First-principles data

## Be-doped rutile TiO$_{2}$ with 1 Be replacing Ti and 1 O vacancy per 16 formula units, lowest arrangement found, stress-free, space group P1
r2SCAN+rVV10 results
remark: not checked against measurements; the rutile cell is partly reconstructed; the rutile cell can't hold a distortion that may lower it
effective co-ordination number of beryllium: 3.7
largest deviation of Be from its ideal lattice site: 1.50 Å
largest deviation of O from its ideal lattice site: 0.28 Å